- low-density non-crystalline InGaZnO4 (mass density 5.53 g/cm³), Ga atom (bonded to 4 O; 3.82 Å from the defect) at an O vacancy holding two H (charge 0; as two H on metals; the missing O was bonded to 1 In and 2 Ga; nearest metals Ga at 1.6 Å, In at 2.2 Å, Ga at 2.5 Å, Zn at 2.9 Å and Ga at 3.6 Å): DFT-r2SCAN (remark: such values missed their lab check; a learned potential made the glass) ⁷¹Ga quadrupolar coupling constant C_Q -10.8 MHz, asymmetry ηQ of the quadrupole coupling tensor 0.46